* Cu2ZnPbO4 (P-3m1): revTPSS DOS within ~0.2 eV of EF 0.581 states/eV per atom, spin polarization near the Fermi level -40.48 %, largest single-site spin moment (m_max) 0.202 μB
* L10 PtPd (P4/mmm, tetragonal), -0.5% isotropic strain within the (001) plane: vdW-DF-C09 DOS within ~0.2 eV of EF 1.803 states/eV per atom, energy relative to the unstrained structure 0.669 meV/atom, average in-plane stress (σxx + σyy)/2 (tensile > 0) -1.288 GPa
* C4 Hf5 V1 (P-3m1, trigonal): PBEsol DOS within ~0.2 eV of EF 0.311 states/eV per atom
* BaCuRuAs2 (I-4m2), +3% uniaxial strain along [001], other dimensions held: PBE DOS within ~0.2 eV of EF 0.766 states/eV per atom, energy relative to the unstrained structure 4.804 meV/atom, σ_uniaxial (tensile > 0) 2.289 GPa
* B2 LaMg, +1% isotropic strain within the (110) plane: PBE DOS within ~0.2 eV of EF 1.075 states/eV per atom, mean Fermi velocity ⟨vF⟩ 3.333 10⁵ m/s, energy relative to the unstrained structure 1.457 meV/atom, average in-plane stress (σxx + σyy)/2 (tensile > 0) 0.762 GPa
* Sn1 Ta2 Zn1 (Pmmm, orthorhombic), (001)-plane biaxial strain: +1.6%, cell clamped out of plane: SCAN DOS within ~0.2 eV of EF 0.510 states/eV per atom
* Co1 Cu1 (R-3m, rhombohedral): PBE DOS within ~0.2 eV of EF 0.927 states/eV per atom, mean Fermi velocity ⟨vF⟩ 3.615 10⁵ m/s, spin polarization near the Fermi level -63.72 %, largest single-site spin moment (m_max) 1.702 μB, ΔE (vs. P2/m phase) 0.17 meV/atom
* Mo1 N2 Nb1 (P-3m1, trigonal): r²SCAN DOS within ~0.2 eV of EF 0.375 states/eV per atom
* Mn1 O6 Sr2 Ti1 (P4/mmm, tetragonal): r²SCAN (remark: not the ground state; doubtful) DOS within ~0.2 eV of EF 0.044 states/eV per atom, spin polarization near the Fermi level -35.39 %
* Hf2 W1 (Cmmm, orthorhombic): WC DOS within ~0.2 eV of EF 1.326 states/eV per atom
* Pt (Fm-3m): PBEsol DOS within ~0.2 eV of EF 1.784 states/eV per atom, mean Fermi velocity ⟨vF⟩ 4.312 10⁵ m/s, Hill shear modulus 67.10 GPa, modulus of elasticity (Hill average) 186.8 GPa, C11 358.6 GPa, C12 253.3 GPa [experimental value: shear modulus = 61 GPa (polycrystal, 291 K, pure, cast), Young's modulus = 173 GPa (293 K, 99.9% Pt), C11 = 346.7 GPa (single crystal, 300 K), C12 = 251 GPa (cubic, single crystal, 298 K)]
* Ge1 Hf1 Si1 W1 (Pmmm, orthorhombic): r²SCAN DOS within ~0.2 eV of EF 0.523 states/eV per atom, mean Fermi velocity ⟨vF⟩ 5.667 10⁵ m/s
* CsCl-type CuZr, +3% isotropic strain within the (111) plane: PBEsol DOS within ~0.2 eV of EF 1.398 states/eV per atom, mean Fermi velocity ⟨vF⟩ 2.918 10⁵ m/s, largest single-site spin moment (m_max) 0.000 μB, energy relative to the unstrained structure 17.20 meV/atom, average in-plane stress (σxx + σyy)/2 (tensile > 0) 5.582 GPa
* Cu1 Sn1 (P63/mmc, hexagonal), lattice parameters set to AuSn values: revPBE DOS within ~0.2 eV of EF 0.413 states/eV per atom, mean Fermi velocity ⟨vF⟩ 10.16 10⁵ m/s
* HfTaW4 (F-43m), on the lattice of HfZrW4: PBE DOS within ~0.2 eV of EF 0.468 states/eV per atom
* Hg1 Y1 (Pm-3m, cubic), -1% isotropic strain within the (001) plane: r²SCAN DOS within ~0.2 eV of EF 0.763 states/eV per atom, mean Fermi velocity ⟨vF⟩ 4.764 10⁵ m/s, energy relative to the unstrained structure 1.555 meV/atom, average in-plane stress (σxx + σyy)/2 (tensile > 0) -0.890 GPa
* face-centered cubic Ru: WC DOS within ~0.2 eV of EF 1.052 states/eV per atom, mean Fermi velocity ⟨vF⟩ 6.948 10⁵ m/s
* Ta1 Te4 W1 (P-6m2, hexagonal), +2.25% shear deformation between [1-100] and [0001]: rev-vdW-DF2 DOS within ~0.2 eV of EF 0.545 states/eV per atom, energy relative to the unstrained structure 0.762 meV/atom, τ_shear 0.402 GPa
* Al2 Li1 Rh1 (Fm-3m, cubic), lattice parameters set to LiRhGa2 values: rSCAN DOS within ~0.2 eV of EF 0.352 states/eV per atom, mean Fermi velocity ⟨vF⟩ 8.503 10⁵ m/s
* Ni5Al3 (Cmmm), -2% biaxial strain in the (001) plane: LDA (remark: doubtful: the k-mesh, or the interpolation on it, may be too coarse) DOS within ~0.2 eV of EF 0.465 states/eV per atom
* rock-salt LaSb: r²SCAN DOS within ~0.2 eV of EF 0.075 states/eV per atom
* Sn3SiGe2 (Imm2), +2% biaxial strain in the (001) plane: LDA (remark: doubtful) DOS within ~0.2 eV of EF 0.069 states/eV per atom
* alpha-SnO, -3.6% isotropic strain within the (001) plane: PBE+D3 DOS within ~0.2 eV of EF 0.059 states/eV per atom, energy relative to the unstrained structure 25.04 meV/atom, average in-plane stress (σxx + σyy)/2 (tensile > 0) -6.368 GPa
* Cu1 Ga1 O2 (R3m, rhombohedral): r²SCAN DOS within ~0.2 eV of EF 0.336 states/eV per atom
* S2 Se2 Sn1 Ti1 (C2/m, monoclinic), under uniaxial strain of +1% in the [010] direction: PBEsol DOS within ~0.2 eV of EF 0.288 states/eV per atom
* Ge1 Mg2 S4 Zn1 (P4mm, tetragonal), +1.5% shear deformation between [100] and [001]: PBEsol DOS within ~0.2 eV of EF 0.050 states/eV per atom, energy relative to the unstrained structure 0.527 meV/atom, τ_shear 0.646 GPa
* Co1 Li2 Mn1 P2 (P-4m2, tetragonal): PBE DOS within ~0.2 eV of EF 0.544 states/eV per atom
* Pt3 W1 (I4/mmm, tetragonal): RPBE DOS within ~0.2 eV of EF 0.710 states/eV per atom, mean Fermi velocity ⟨vF⟩ 4.104 10⁵ m/s
* Ag1 Co1 Mn1 Sn1 (F-43m, cubic), under uniaxial strain of -0.8% in the [111] direction: LDA DOS within ~0.2 eV of EF 0.808 states/eV per atom, mean Fermi velocity ⟨vF⟩ 3.486 10⁵ m/s, spin polarization near the Fermi level -29.45 %, largest single-site spin moment (m_max) 3.256 μB, energy relative to the unstrained structure 0.445 meV/atom, σ_uniaxial (tensile > 0) -1.173 GPa
* Ni3 Pd1 (Pmmn, orthorhombic): PBE (remark: doubtful) DOS within ~0.2 eV of EF 2.027 states/eV per atom
* rock-salt TiN (Fm-3m, cubic): r²SCAN DOS within ~0.2 eV of EF 0.408 states/eV per atom, mean Fermi velocity ⟨vF⟩ 7.311 10⁵ m/s
* Cl5 Hf2 Si1 Sr2 (Immm, orthorhombic): PBE (remark: doubtful) DOS within ~0.2 eV of EF 0.242 states/eV per atom